compound  space group  method  magnetic moment [μ_B/atom]
MnCuZn  I4mm  PBE  0.00
Lu₁₂Re₃Ru₄  P6̄, No. 174  r2SCAN  0.00
Sc4Zr2Ru2Al  Immm  r2SCAN  0.00
RbRa₂Nb₃O₁₀  Cmc2₁, No. 36  HSE06  0.00
YMgCo₂Ni₂  Imm2, No. 44  r2SCAN  0.57
CsNaSe  P6₃/mmc, No. 194  PBE  0.00
LiTaIrIn  F4̄3m, No. 216  PBE  0.00
Ca₂Zr₅O₁₂  P1, No. 1  PBE  0.00
HfVNiB6  Pmma  r2SCAN  0.00
Eu₂CdAs₂  Cmc2₁, No. 36  r2SCAN  2.80
Rb₃HgCl₅  Fm3̄m, No. 225  r2SCAN+rVV10  0.00
chromatite (CaCrO₄)  -  HSE06  0.00
Ti₃Ru₃AlGe₂  P6̄2m, No. 189  r2SCAN  0.00
MnCrF4  C2/m  r2SCAN  0.17
CuFe2O2F4  P42/mnm  r2SCAN+rVV10  0.00
UNi₄P₂  P4₂/mnm, No. 136  r2SCAN  0.00